First-principles data

r2SCAN+rVV10 predicts that Fr4ICl3 (Cmmm) has a mean electron effective mass of 0.35 m_e.
r2SCAN+rVV10 predicts that Ga1 Ni1 Te1 (R-3m, rhombohedral) has an absorption of a small sphere in water (400 to 700 nm) of 16 μm²/μm³ and an absorption of a small sphere in water (700 to 1350 nm) of 8.0 μm²/μm³.
HSE06 gives F11 Fe1 Hf2 (Ibam, orthorhombic) a sizes of the largest moments within atomic spheres (Fe) of 4.12 μB.
r2SCAN+rVV10 gives Bi4 Sn1 Sr2 (P-4m2, tetragonal) a mean Bader basin volume (Sr) of 20.7 Å³, a mean Bader basin volume (Sn) of 33.0 Å³ and a mean Bader basin volume (Bi) of 41.5 Å³.
r2SCAN+rVV10 predicts that Cs2KAlP2 (Ibam) has an energy above hull of 0.0 meV/atom, a cohesive energy of 2.89 eV/atom and a density of 3.47 g/cm³.
r2SCAN predicts that Gd2 Na1 O6 Ru1 (P21/c, monoclinic) has a formation energy of -2.60 eV/atom.
r2SCAN gives Cs4Rb3NaF8 (R-3m) a mean electron effective mass of 0.46 m_e.
r2SCAN gives O7 Si2 Tc1 Yb1 (C2, monoclinic) an electrons per atom (filled shells, Si 3p) of 0.9, a band centre from the valence band top (filled shells, Si 3p) of -7.43 eV, an electrons per atom (filled shells, O 2p) of 5.1 and a band centre from the valence band top (filled shells, O 2p) of -5.81 eV.
r2SCAN+SOC predicts that C30H40S8 (P-1) has a valence spin splitting of 0.00 meV, a valence spin splitting coefficient α of 0.00 eV Å, a conduction spin splitting of 0.00 meV and a conduction spin splitting coefficient α of 0.00 eV Å.
HSE06 predicts that Br2 F4 Rb2 Rh1 (I4/mmm, tetragonal) has a calculated least direct gap of 1.80 eV.
r2SCAN+SOC predicts that Rb2EuCl4 (I4/mmm) has a spin magnetisation of 0.33 T.
r2SCAN predicts that Co3 Fe2 (R-3m, rhombohedral) has a wavelength (dip in reflectance) of 540 nm and a reflectance (dip in reflectance) of 46 %.